DFT results

## alpha-quartz SiO2 (P3_221), (0001) surface, slab thickness = 9.1 Å
MS2 results
conduction band minimum below the vacuum level: 4.47 eV
experiment: SiO2 (amorphous): electron affinity 0.9 eV (300 K, approximate)

## wurtzite HgTe (P63mc), (11-20) surface, 11.5 Å film
HSE06 results
conduction band minimum below the vacuum level: 4.16 eV
experiment: HgTe (F-43m): electron affinity 5.5 eV

## MoSeTe (P-3m1), two-dimensional structure, 3 monolayers
PBE+D3(BJ) results
remark: doubtful
conduction band minimum below the vacuum level: 4.39 eV

## YbTe (Fm-3m), (001) surface, 15.6 Å film
HSE03 results
remark: 4f levels left out
conduction band minimum below the vacuum level: 3.05 eV

## 1T-HfSe2 (P-3m1), two-dimensional structure, 1-layer slab
HSE06 results
conduction band minimum below the vacuum level: 4.79 eV

## ferroelectric orthorhombic HfO2, (100) surface, slab thickness = 5.2 Å
PBE results
conduction band minimum below the vacuum level: 3.16 eV
experiment: HfO2 (phase not stated): electron affinity 2.5 eV

## BiSb3Te6 (Pm), two-dimensional structure, 1-layer slab
HSE06+D3(BJ) results
conduction band minimum below the vacuum level: 4.15 eV

## ordered InTe0.5Se0.5, two-dimensional structure
PBE results
remark: doubtful
conduction band minimum below the vacuum level: 4.20 eV

## HfPtS4, sheet
HSE06 results
conduction band minimum below the vacuum level: 4.50 eV

## wurtzite MgO (P63mc), (10-10) surface, 5.7 Å film
HSE06 results
conduction band minimum below the vacuum level: 2.27 eV
experiment: MgO (Fm-3m): electron affinity 1 eV

## WSeTe (P63mc), sheet, 3 layers
r²SCAN results
remark: doubtful
conduction band minimum below the vacuum level: 5.28 eV

## HfTiO4 (P21), (100) surface, 14.6 Å film
PBEsol results
conduction band minimum below the vacuum level: 5.00 eV